Simulation summary

r2SCAN+rVV10 gives the neutral point defect V(Te) in Dy2PbTe in I41/amd (μ_Te at the Te-rich limit) an energy of formation of 4.6 eV.
hybrid DFT (HSE06) predicts that CuAu-type CuGaS2 has a calculated band-gap energy of 1.7 eV. Experimentally, CuGaS2 (I-42d) has a band gap of 2.33 eV.
r2SCAN+rVV10 with the RPA's correction gives a neutral S vacancy in Al2GeS in I-42d a V_S formation energy (RPA-corrected) of 4.41 eV.
DFT (r2SCAN) gives Li5MgPb3 in P63/mcm a K0 of 31 GPa.
r2SCAN+rVV10 gives BaTl8 in I4/mmm a calculated band-gap energy of 0.0 eV.
DFT (r2SCAN) predicts that the (010) surface of Ti2NbC3 in Pnma has an adsorption energy of intact H2O (r²SCAN) of -0.60 eV.
RPBE gives the (11-22) surface of Ni2BiTe in P-6m2 (no spin) a surface energy σ of 0.4 J/m^2.
DFT (r2SCAN) gives KO2 in Immm a heat of formation of -0.9 eV/atom. When KO2 (CaC2 type, I4/mmm) is measured, the formation enthalpy is -285 kJ/mol.
DD-r2SCANH with spin-orbit coupling predicts that LaCuW2O8 in P-1 has a calculated band-gap energy of 3.1 eV.
DFT (r2SCAN) predicts that Sr3PtZn2 in Pnma has a volumetric mass density of 5.33 g/cc, a signed distance to the hull of all other phases (positive above) of 7 meV atom⁻¹, an atomization energy per atom of 2.82 eV/atom and a total DOS at the Fermi energy of 0.67 per eV per atom.
r2SCAN+rVV10 gives Zn3O(SO4)2 in C2/c a volumetric mass density of 4.02 g/cc, a signed distance to the hull of all other phases (positive above) of 16 meV atom⁻¹ and an atomization energy per atom of 4.21 eV/atom.
r2SCAN+rVV10 gives LiFePO4 in Pnma a heat of formation of -2.3 eV/atom. Measurements on it find a formation enthalpy of -1616 kJ/mol (triphylite, 298 K).
r2SCAN+rVV10 predicts that the (230) surface plane of Sc2BiTe in Pbcm has a workfunction of 3.8 eV.
r2SCAN+rVV10, against HSE06's band edges predicts that the point defect Cu(Cd) in ordered Mg0.25Cd0.75Te in P-43m has an energy of the defect's acceptor level (E_VBM = 0) of 0.75 eV, a min(ET − EV, EC − ET) for the deepest defect level of 0.75 eV, a photon energy ħω_max at the maximum of the defect emission band of 1.06 eV and a classical energy barrier to non-radiative capture at the defect of 1.48 eV.
r2SCAN+rVV10 predicts that the (211) surface plane of Ti4Cd2N in Fd-3m has a surface energy σ of 1.6 J/m^2.
DFT (r2SCAN) predicts that MnPt4 in I4/m has a modulus of rigidity of 74 GPa and a Young modulus of 199 GPa.